Calculated properties

DFT (PBEsol) predicts that C₄MoTi₂V (#160) has a density of states within about 0.2 eV of the Fermi energy of 0.449 states/eV per atom, a VRH shear modulus G of 202.3 GPa, an E_Hill of 497.1 GPa, an elastic tensor component C11 of 570.4 GPa, an elastic tensor component C12 of 152.5 GPa and an elastic tensor component C13 of 192.2 GPa.